indium phosphide (InP) in #216, undissociated screw dislocation, dislocation with b = 1/2⟨110⟩ lying along ⟨110⟩, lowest-lying core structure located, periodic dipole model, 20 Å between cores | DFT (r2SCAN) (remark: not checked against measurements) | Kb²/4π: 0.277 eV/Å | dislocation formation volume per unit length: 2.3 Å³/Å